[N12] Hf3Ta2C3N2 (space group I4/mmm): volume per atom = 11 Å³/atom
[r²SCAN] Ba3Ta2CrO9 (space group P-3m1): DOS within ~0.4 eV of E_F = 0.143 states/eV per atom, spin polarization around the Fermi energy = -64.93 %, maximum local spin moment = 2.316 Bohr magnetons